{"formula": "alpha-Al2O3", "sg": "R-3c", "case": "fluorine–magnesium defect pair (F_O–Mg_Al), charge +1, spin 1/2, about C1 symmetry, nucleus: Al with 6 O at 1.85 to 1.95 Å, 1.94 Å from the atom with the most spin", "xc": "HSE06", "remark": "HSE06, which gave the structure, may spread the hole too far; the isotropic part lacks core polarization", "principal ²⁷Al hyperfine coupling of smallest magnitude [MHz]": -12.9, "²⁷Al principal hyperfine constant Aii (middle in magnitude) [MHz]": -15.7, "largest-magnitude principal value of the ²⁷Al hyperfine tensor [MHz]": -15.8}
{"formula": "wurtzite AlN", "sg": "P63mc", "case": "hafnium–lithium defect pair (Hf_Al–Li_Al), charge +1, spin 1, about Cs symmetry, nucleus: Al with 4 N at 1.87 to 1.89 Å, 1.89 Å from the atom with the most spin, mean of 2 alike, the higher in isotropic coupling's size of 2 such", "xc": "HSE06", "remark": "the isotropic part lacks core polarization", "principal ²⁷Al hyperfine coupling of smallest magnitude [MHz]": -13.1, "²⁷Al principal hyperfine constant Aii (middle in magnitude) [MHz]": -14.6, "largest-magnitude principal value of the ²⁷Al hyperfine tensor [MHz]": -15.0}